When the prereactive complex in the gas-phase abstraction reaction of O atoms with Ga(C₂H₅)₃ forming Ga(C₂H₄)(C₂H₅)₂ and OH (triplet state) is calculated with ωB97X-D3(BJ), the C-H distance (bond that the reaction breaks) is 1.10 Å, the C-H Mayer bond order (bond that the reaction breaks) is 0.96, the O-H distance (bond that the reaction forms) is 2.92 Å and the O-H Mayer bond order (bond that the reaction forms) is 0.00.

When the reactant complex of the gas-phase abstraction Cu(iPr-amd) + Cl → Cu(CH3CH(CH3)NC(CH2)NCH(CH3)CH3) + HCl (doublet; iPr-amd: N,N'-diisopropylacetamidinate) is calculated with ωB97X-D3(BJ), the C-H distance (bond that the reaction breaks) is 1.10 Å, the C-H Mayer bond order (bond that the reaction breaks) is 0.94, the Cl-H distance (bond that the reaction forms) is 6.04 Å and the Cl-H Mayer bond order (bond that the reaction forms) is 0.00.